Crystal; Symmetry; Functional; Result
Ba2SnF8; No. 12; r2SCAN shifted to the HSE06 gap; "refractive index along the b axis at 589 nm 1.45; refractive index at 589 nm at 3° to the c axis 1.47; refractive index (589 nm, nearly ⊥ bc plane) 1.48"
PtGeSeS2; No. 12; r2SCAN+rVV10 shifted to the HSE06 gap; "n(589 nm) at 4° from the a axis 2.95; refractive index n for 589 nm light polarised almost normal to the a–b plane 3.16; refractive index along the b axis at 589 nm 3.20"
Sr2MgZn2Sn2(PO4)4; No. 1; r2SCAN shifted to the HSE06 gap; "n(589 nm) at 57° from the a axis 1.82; refractive index at 589 nm at 32° to the c axis 1.86; refractive index at 589 nm in a direction 39° from the b axis 2.42"
KTiI3; No. 1; r2SCAN+U+rVV10 shifted to the HSE06 gap; "refractive index at 589 nm at 9° to the c axis 2.01; principal refractive index at 589 nm approximately along b* 2.02; real part of the refractive index for E ∥ a at 589 nm 2.10"